Calculated properties

When the recoil ejection of N from the surface of clean Cu(111) surface after addition of 9.1 N/nm² (outermost N atom with 3 N-Cu bonds to the surface, recoil along the outward surface normal, 0.66 nm² cell, 0 K) is calculated with PBEsol on r2SCAN geometries (remark: the same calculation in r2SCAN missed its lab check on differences between elements' cohesive energies), the frozen-atom removal energy (to take neutral N far away with every atom frozen) is 6.24 eV.
When the etch step (*Ge)(*Si)GeF2 + HF(g) + H2O(g) → (*Ge)GeF3 + *SiH + H2O(g) (HF breaking the Ge-Si back bond, with H2O as the proton's relay; once the site has reacted with 1 HF) on (100)-oriented Si₀.₅Ge₀.₅ with a 2×1 surface whose dimer atoms each carry one H (Ge with initial-state bonds to F at 1.75 and 1.77 Å, to Si at 2.39 Å and to Ge at 2.43 Å, 2.39 Å bond cleaving, in a 1.22 nm² cell) is calculated with RPBE//r2SCAN+rVV10 (remark: not checked against measurements; one random arrangement of the alloy), the co-adsorption energy of both molecules before reaction (negative if bound) is -0.30 eV, the reaction energy (from the separated reactants to the separated products) is 0.08 eV, the reaction energy (from the separated reactants to the adsorbed products, before desorption) is 0.23 eV and the desorption energy of the gaseous product is -0.15 eV.
We ran RPBE on r2SCAN geometries on La migration by the vacancy mechanism in MoN (space group Pnma) (on Mo's site, paired with a vacancy of Mo, axes b < c < a) (remark: the same calculation in r2SCAN missed its lab check; the perfect host can distort, which makes this less sure; a structure wasn't relaxed in its final electronic state) and found that its activation energy of diffusion at a fixed vacancy concentration is 1.81 eV.
When atomic I adsorbed on Si-terminated tetragonal MoSi2(112) precovered with 4.0 PF3 per nm² (1.24 nm² cell) is calculated with optB88-vdW//rev-vdW-DF2 (remark: the same calculation in rev-vdW-DF2 missed its lab check on clean surfaces; the layer rearranges into a lower form than its reference; an adsorbed state may be short-lived; the layer has a lower arrangement that the search missed; the search may have missed a lower arrangement of the layer), the adsorption energy (negative if bound) is -2.88 eV.
When calcium at the Σ9 (114)[11̄0] symmetric tilt grain boundary in bcc molybdenum (one impurity atom per 0.84 nm²) is calculated with DFT-r2SCAN (remark: only its sign was checked against measurements), the Rice-Wang change in the work of separation per solute atom (negative if embrittling) (solute left where the cleavage finds it) is -1.59 eV and the change in the work of separation per area (solute left where the cleavage finds it) is -0.30 J/m².
We ran HSE06-D3(BJ)//r2SCAN+rVV10 with a CCSD(T) cluster correction on the etch step (*N)2(*NH)SiF + HF(g) + H2O(g) → (*N)2SiF2···*NH2 + H2O(g) (HF adding across the Si-N back bond (to *NH), with H2O as the proton's relay; biaxially strained by -2%) on (0001) surface of β-Si₃N₄ terminated by NH₂ (6.0 nm⁻²) and NH (6.0 nm⁻²) (1.44 nm² surface cell) (remark: not checked against measurements) and found that its co-adsorption energy of both molecules before reaction (negative if bound) is -1.20 eV.
We ran DD-r2SCAN on a carbon atom occupying a silicon lattice site adjacent to a fluorine atom occupying an oxygen lattice site in α-quartz SiO₂ (space group P3₂21) (spin state with total moment 0 μB for defect charge +1 and 1 μB for defect charge 0, metastable form of the defect at charge 0) (remark: such values missed their lab check) and found that its vertical emission energy if radiative (electron capture at charge +1) is 1.68 eV, its vertical photoionization energy (electron release from charge 0) is 6.65 eV, its vertical emission energy if radiative (hole capture at charge 0) is 3.93 eV and its vertical photoionization energy (hole release from charge +1) is 8.90 eV.
When the surface reaction HCHO_ads → HCO_ads + H_ads on Rh(111) with 3.0 × 10¹⁴ cm⁻² of preadsorbed PF₃ (surface cell area 1.01 nm²) is calculated with harmonic transition-state theory on rev-vdW-DF2 (remark: this method missed its lab check on clean surfaces' barriers; any barrier to entering the layer is left out), the log10 of the reaction probability per collision from the gas (300 °C, if the layer doesn't block it) is 0.0.
When hcp Ru Σ7 (0001) twist grain boundary containing F (one impurity atom per 1.33 nm²) is calculated with DFT-PBEsol (remark: only its sign in r2SCAN was checked against measurements), the Rice-Wang change in the work of separation per solute atom (negative if embrittling) (solute at its most stable site on either fracture surface) is -3.71 eV.
When an O atom (bonded to 3 Hf at 1.99 to 2.31 Å; 2.7 Å from the defect's centre; 4.0 Å into the amorphous HfO2 from the electrode's outer plane) at interstitial O (1.9 Å into the amorphous HfO2 from the electrode's outer plane) in a stack of TiN(001)/a-HfO₂/TiN(001) stack is calculated with LAK ΔSCF on r2SCAN geometries (remark: atoms' shifts narrowly missed their lab check; one small model of the interface; the stack has a lower, rebuilt form; includes a wider rearrangement of the stack; atoms move off their sites), the core-level O 1s binding-energy shift (relative to the same atom without the defect) is -0.32 eV.
We ran optB88-vdW on rev-vdW-DF2 geometries on an ordered monolayer of C6H6O (R-OH → RO* + ½ H2, R = phenyl) on bare Ta(110) surface (Γ = 5.21 molecules nm⁻², 2/cell) (remark: this kind of calculation missed its lab check; such changes were mostly too negative; noisy by about 0.05 eV) and found that its change in work function on coating is -1.98 eV.
When nitrogen at the coincidence-lattice interface between the (111) face of Rh and the (001) face of TiN (solute coverage 1 atom per 1.00 nm², 16:11 coincidence cell, 4.3° rotation, TiN strained 2.4% and -0.8%) is calculated with DFT-r2SCAN (remark: this method missed its lab check; an idealized interface, with no sites tried inside the TiN; the host has moments that may be an artifact), the Rice-Wang change in the work of separation per solute atom (negative if embrittling) (solute on the TiN fracture surface) is 0.42 eV and the change in the work of separation per area (solute on the TiN fracture surface) is 0.07 J/m².
When a ruthenium interstitial in 4H-SiC (spin state with total moment 1 μB for defect charge +1 and 0 μB for defect charge 0, metastable form of the defect at charge 0) is calculated with DFT-r2SCAN (remark: one charge is never the lowest (negative U); a lower electronic state was found; the carrier changes its orbital on the way; from an extrapolated curve; such barriers missed their lab check, and real ones can be far lower), the classical capture barrier from the configuration-coordinate curves (electron capture at charge +1) is 0.03 eV.
We ran rev-vdW-DF2 on the reaction Al(CH2CHCH2)* → Al* + CH2CHCH2* on Al-terminated Ni2Al3(10-11) (remark: this method missed its lab check) and found that its activation barrier from the adsorbed reactant is 0.61 eV.
When an O atom (neighbours Ga at 1.84 Å (which has 4 O), Ga at 1.86 Å (5 O), In at 2.22 Å (6 O)) in amorphous 1:3:2 indium-gallium-zinc oxide (undefected host, quenched structure no. 8, broadening width 1 eV, energies corrected to reproduce the experimental peak in ZnO) is calculated with r2SCAN with half a core hole (remark: such values missed their lab check; a learned potential made the glass), the onset of the O K-edge absorption (where the cross-section reaches 0.25 Mb) is 532.52 eV, the centroid of the O K-edge absorption (over 528 to 548 eV) is 539.22 eV, the peak energy of the O K-edge absorption (1st of 4 peaks) is 534.5 eV, the peak energy of the O K-edge absorption (2nd of 4 peaks) is 536.5 eV, the peak energy of the O K-edge absorption (3rd of 4 peaks) is 539.4 eV and the peak energy of the O K-edge absorption (4th of 4 peaks) is 543.8 eV.
We ran r2SCAN on HSE06 geometries on Sr on Hf's site next to W on Hf's site in HfZrO4 (space group Pc) (polar orthorhombic phase, Hf and Zr in alternate (001) planes, charge -2, spin 1, about C1 symmetry, nucleus: O with 2 Zr at 2.08 to 2.35 Å, 1 W at 2.12 Å and 1 Hf at 2.21 Å, 2.12 Å from the atom with the most spin) (remark: in a test radical the isotropic part was over 25% off the all-electron value) and found that its isotropic ¹⁷O hyperfine coupling a is -2.07 MHz and its axial ¹⁷O hyperfine coupling b (A∥ = a + 2b) is 1.97 MHz.
We ran DFT-HSE06 on Al on Sn's site next to F on O's site in rutile SnO2 (space group P42/mnm) (charge +1, spin 1/2, about Cs symmetry, nucleus: O with 1 Al at 2.04 Å and 2 Sn at 2.24 Å, with the most spin) and found that its principal ¹⁷O hyperfine value (smallest in size) is 73.4 MHz, its principal ¹⁷O hyperfine value (middle in size) is 75.1 MHz, its principal ¹⁷O hyperfine value (largest in size) is -311 MHz and its core-polarization part of the isotropic ¹⁷O hyperfine coupling is 111 MHz.
We ran DFT-HSE06 on Sr on Ga's site in GaAl3P4 (space group P-43m) (an ordered alloy) (remark: not checked against measurements) and found that its highest stable charge is 1 e and its lowest stable charge is -1 e.
When diffusion of the interstitial C along the Σ5 (310)[001] symmetric tilt grain boundary in fluorite CoSi2 is calculated with DFT-PBEsol (remark: not checked against measurements; the defect's lowest form includes an antisite, and might come apart; some host atoms leave their sites in the lowest form), the migration barrier in the easiest direction minus the bulk's is 0.06 eV and the migration barrier in the easiest direction minus the bulk's, plus the segregation energy is -1.01 eV.
We ran RPBE//r2SCAN+rVV10 on the ligand transfer F* + TiCl4 → Cl* + TiFCl3, which hands Cl to a top Sc atom (originally bonded to 6 F) on ScF3(100) at its sixfold site (1.62 nm² cell) (remark: not checked against measurements) and found that its energy of the most strongly bound state found (relative to the separated reactants) is 0.02 eV and its reaction energy (from the most strongly bound state found to the separated products) is 0.06 eV.
When Bi on Al's site in YAG (Y3Al5O12) (space group Ia-3d) (on the 16a site with 6 O neighbours at a mean 1.92 Å) is calculated with DFT-HSE06 (remark: a further charge may be stable), the highest stable charge is 2 e and the lowest stable charge is 0.00 e.
We ran HSE06 on r2SCAN geometries on an O atom (bonded to 1 In and 2 Ga; to 1 In and 3 Ga without the defect; 2.36 Å from the defect) at an O vacancy (charge +2; the missing O was bonded to 1 In, 1 Ga and 1 Zn; nearest metals Zn at 2.3 Å, In at 2.4 Å, Ga at 2.6 Å, In at 3.0 Å and In at 3.2 Å) in amorphous In-Ga-Zn oxide (In:Ga:Zn = 2:3:1) (remark: such values missed their lab check; a learned potential made the glass; includes a lasting rearrangement of the glass) and found that its quadrupole coupling C_Q of ¹⁷O is 5.99 MHz.
We ran harmonic transition-state theory on rev-vdW-DF2 on Ni(tmeda)Cl₂* + AlI₃* → Ni(tmeda)Cl* + AlClI₃* on the Al-terminated NiAl(100) surface (tmeda: tetramethylethylenediamine) (remark: this method missed its lab check on barriers; the barrier may be far too high, as the path may not begin at the reactant's lowest pose; only an estimate, as no saddle converged; further bonds break past the saddle) and found that its log10 of the forward rate constant in s⁻¹ (200 °C, per site at unit coverages) is 8.1, its log10 of the forward rate constant in s⁻¹ (300 °C, per site at unit coverages) is 9.0 and its log10 of the forward rate constant in s⁻¹ (400 °C, per site at unit coverages) is 9.7.
We ran DD-PBE0 on HSE06 geometries on a calcium atom occupying an aluminum lattice site adjacent to a hafnium atom occupying an aluminum lattice site in w-AlN (charge +1, spin 1/2, about C1 symmetry, nucleus: Al with 4 N at 1.85 to 1.90 Å, 1.9 Å from the atom with the most spin, the higher in isotropic coupling's size of 2 such) (remark: the isotropic part lacks core polarization) and found that its isotropic ²⁷Al hyperfine coupling a is -28.4 MHz and its axial ²⁷Al hyperfine coupling b (A∥ = a + 2b) is 0.85 MHz.
We ran DFT-HSE06 on a Si dangling bond back-bonded to three O atoms near the interface of SiO₂ on Si₀.₇₅Ge₀.₂₅(001) strained to Si (3.6 Å into the amorphous SiO2 from interface 2, total charge 0, reaction: Si-H + H2S → Si-SH + H2) (remark: one path at one site in one model; not checked against measurements) and found that its forward barrier is 1.78 eV.
When the surface reaction PH₂_ads → PH_ads + H_ads on single-crystal Pt(111) is calculated with RPBE//rev-vdW-DF2, the activation barrier from the adsorbed reactant is 0.27 eV.
We ran harmonic transition-state theory on r2SCAN+rVV10//rev-vdW-DF2 on the reaction TiBr4* + H* → TiBr3* + HBr* on Al-terminated γ-TiAl(110) precovered with 8.8 H per nm² (1.37 nm² cell) (remark: the same calculation in rev-vdW-DF2 missed its lab check on clean surfaces' barriers; the energy of spin polarization is rev-vdW-DF2's; the layer rearranges into a higher form than its reference, and a lower one may exist; the path's real top is probably higher; only an estimate, as no saddle converged; the slab's lower magnetic state isn't used; may be too fast, as any rise to the separated fragments isn't counted) and found that its log10 of the forward rate constant in s⁻¹ (200 °C, per site at unit coverages) is -15.8, its log10 of the forward rate constant in s⁻¹ (300 °C, per site at unit coverages) is -10.6 and its log10 of the forward rate constant in s⁻¹ (400 °C, per site at unit coverages) is -6.9.
We ran HSE06 on r2SCAN geometries on an O atom (bonded to 2 Ga and 1 Zn at 1.88 to 1.90 Å) in amorphous Ga-Zn oxide (Ga:Zn = 2:1) (defect-free, quenched sample 5) (remark: such values missed their lab check; a learned potential made the glass) and found that its quadrupole coupling C_Q of ¹⁷O is 5.36 MHz.
We ran r2SCAN-D4/SMD//B3LYP-D4 on Si-H bond oxidation by H₂O₂ together with HCl in water, with the Si(OSiH₃)(SiH₃)₂-H cluster representing silicon's native oxide (nonconcerted oxidation, 3 additional explicit H₂O, 1 M preformed etchant complex) (remark: this method missed its lab check; in ωB97M-V/SMD it lies below a neighboring minimum, so is no barrier from that side) and found that its Gibbs energy of the first transition state relative to the separated reactants (Si-O forms and 2 H transfers, 25 °C) is 90.9 kJ/mol.
When a zirconium atom occupying an indium lattice site in ordered In₀.₂₅Al₀.₇₅As (space group P4̄3m) (chemically ordered alloy) is calculated with DFT-r2SCAN, the distance from the Zr atom to its nearest neighbour, As (charge +1) is 2.61 Å, the displacement of the Zr atom from the lattice site (charge +1) is 0.01 Å, the distance from the Zr atom to its nearest neighbour, As (charge 0) is 2.62 Å and the displacement of the Zr atom from the lattice site (charge 0) is 0.01 Å.
We ran LAK on r2SCAN geometries on a Ga atom (bonded to 4 O; 2.84 Å from the defect) at an O vacancy holding one H (charge -1; as H on metal; the missing O was bonded to 1 In, 1 Ga and 1 Zn; nearest metals Ga at 1.5 Å, Zn at 1.7 Å, In at 2.3 Å, Zn at 3.0 Å and Zn at 3.3 Å) in amorphous InGaZnO4 of low density (5.24 g/cm³) (remark: such values missed their lab check; a learned potential made the glass; it may ionize in a larger cell; metals trap two of the electrons, and in HSE06 such forms are almost never as stable as charge +1; the sign means little, as η is near 1) and found that its quadrupole coupling C_Q of ⁷¹Ga is 18.6 MHz.
When an O atom (of a hydroxyl; neighbours Ga at 1.92 Å (which has 4 O), Zn at 2.21 Å (3 O), In at 2.23 Å (6 O); H at 1.007 Å; 1.01 Å from the defect) at interstitial H (charge -1; as a hydroxyl; nearest metals Ga at 2.3 Å, Zn at 2.6 Å, In at 2.7 Å, Ga at 2.8 Å and In at 2.8 Å) in amorphous In-Ga-Zn oxide (In:Ga:Zn = 3:1:2) is calculated with LAK on r2SCAN geometries (remark: such values missed their lab check; a learned potential made the glass; it may ionize in a larger cell; metals trap two of the electrons, and in HSE06 such forms are almost never as stable as charge +1; the sign means little, as η is near 1), the quadrupole coupling C_Q of ¹⁷O is -4.08 MHz and the field-gradient asymmetry η is 0.93.